{"compound": "tetragonal GeSiO4", "space_group": "I-4", "method": "DD-RSH-CAM with spin-orbit coupling", "calculated band gap [eV]": 10.06}
{"compound": "FeNiAs4", "space_group": "P2/m", "method": "r²SCAN", "ρ_calc [g/cm^3]": 7.29, "formation energy with respect to competing phases [meV atom⁻¹]": -8, "cohesive energy [eV per atom]": 3.68, "DOS(E_F) [per eV per atom]": 0.18, "experiment": "Fe0.5Ni0.5As2 (alloy, loellingite, Pnnm): density = 7.28 g/cm³"}
{"compound": "rhombohedral CdK4As2 (10-11) surface", "space_group": "R-3m", "method": "r²SCAN", "surface energy per unit area [J/m^2]": 0.20}
{"compound": "orthorhombic ZnPtCe (101) surface", "space_group": "Pnma", "method": "r²SCAN", "vacuum work function [eV]": 2.85}
{"compound": "tetragonal CdHf2", "space_group": "I4/mmm", "method": "r²SCAN", "shear modulus G [GPa]": 48, "elastic modulus (E) [GPa]": 122}
{"compound": "Sr2MnTiO5", "space_group": "Ima2", "method": "r2SCAN+U", "ρ_calc [g/cm^3]": 4.82, "formation energy with respect to competing phases [meV atom⁻¹]": 42}
{"compound": "tetragonal SnIrCa", "space_group": "P4/nmm", "method": "r2SCAN+rVV10", "shear modulus G [GPa]": 40, "elastic modulus (E) [GPa]": 102}
{"compound": "Pb5Zr2Ti3O15", "space_group": "Pmm2", "method": "r2SCANh", "mean atomic volume [Å^3/atom]": 13.6}
{"compound": "TiFe2B4", "space_group": "Immm", "method": "r²SCAN", "ρ_calc [g/cm^3]": 5.77, "formation energy with respect to competing phases [meV atom⁻¹]": 54, "cohesive energy [eV per atom]": 6.10, "DOS(E_F) [per eV per atom]": 0.34}
{"compound": "monoclinic DySCl", "space_group": "P2_1/c", "method": "HSE06", "remark": "4f levels left out", "calculated E_g^dir [eV]": 3.77, "calculated band gap including spin-orbit coupling [eV]": 3.66}
{"compound": "AgZnGaS3", "space_group": "C2221", "system": "temperature: 300", "method": "derived from AMSET without the carriers' screening of phonons (r2SCAN's bands fitted to HSE06's, with spin-orbit coupling), and from the phonons' Boltzmann equation (r2SCAN)", "ZT_max (p-type, T = 600 K, κ_ph scaled from 300 K)": 0.304}
{"compound": "tetragonal Al2CuAsSe2", "space_group": "I-4m2", "method": "r²SCAN", "calculated E_g^dir [eV]": 1.15}
{"compound": "orthorhombic Bi2Sn2Mg", "space_group": "Cmc2_1", "method": "r2SCAN+rVV10", "net spin moment [Bohr magnetons per atom]": 0.00}
{"compound": "orthorhombic TiSe", "space_group": "Pnma", "method": "r²SCAN", "net spin moment [Bohr magnetons per atom]": 0.00}
{"compound": "Hf3Ga2", "space_group": "P4/mbm", "method": "r²SCAN", "ρ_calc [g/cm^3]": 11.72, "formation energy with respect to competing phases [meV atom⁻¹]": 15, "cohesive energy [eV per atom]": 5.47, "DOS(E_F) [per eV per atom]": 0.92}
{"compound": "orthorhombic GaHg2AgS4", "space_group": "Pmn2_1", "method": "MPB, on r2SCAN with the gap of HSE06", "minimum wavelength for anomalous GVD in a waveguide [nm]": 1249}
{"compound": "rhombohedral Zr6N", "space_group": "R-3", "method": "r²SCAN", "bulk modulus K [GPa]": 113}
{"compound": "CrFeZnO4 spinel", "space_group": "Imma", "method": "r2SCAN+U", "calculated E_g^dir [eV]": 1.60}
{"compound": "triclinic Ni3Na2O5", "space_group": "P-1", "system": "temperature: 300, mass of: Na, mass: 92.0", "method": "Boltzmann equation in r2SCAN+U, with Na's mass set to 92", "remark": "without scattering by spins", "r2SCAN+U Boltzmann-transport lattice thermal conductivity κ_lat at room temperature, averaged over x, y and z, with the mass of one element artificially changed [W m-1 K-1]": 7.34, "largest principal value of the r2SCAN+U BTE lattice thermal conductivity tensor at room temperature after mass substitution on one element [W m-1 K-1]": 8.83, "lattice thermal conductivity along the least conductive direction at room temperature (BTE, r2SCAN+U, atomic mass of one element modified) [W m-1 K-1]": 6.12, "lattice thermal conductivity anisotropy ratio κ_max/κ_min at room temperature (BTE, r2SCAN+U, one element's mass changed)": 1.44, "r2SCAN+U BTE mean phonon thermal conductivity κ_ph at room temperature with no isotope disorder and the mass of one element substituted [W m-1 K-1]": 7.39, "r²SCAN+U phonon BTE thermal conductivity in the a direction at room temperature with a modified mass for one atomic species [W m-1 K-1]": 8.38}
{"compound": "ZrNi2Al5", "space_group": "I4/mmm", "system": "(114) surface, no spin", "method": "r2SCAN+rVV10", "vacuum work function [eV]": 4.54}
{"compound": "KSc5Se8", "space_group": "C2/m", "method": "r2SCAN+rVV10", "bulk modulus K [GPa]": 45}
{"compound": "HfVIr", "space_group": "Imma", "method": "r²SCAN", "shear modulus G [GPa]": 93, "elastic modulus (E) [GPa]": 247}
{"compound": "Na2ZnGeO4", "space_group": "Pc", "system": "(032) surface", "method": "r2SCAN+rVV10", "remark": "may be polar", "surface energy per unit area [J/m^2]": 0.88}
{"compound": "AgCuZnSiTe4", "space_group": "I-4", "system": "temperature: 300", "method": "r²SCAN", "c-axis lattice thermal conductivity at room temperature from the Boltzmann transport equation with r2SCAN [W m-1 K-1]": 2.99}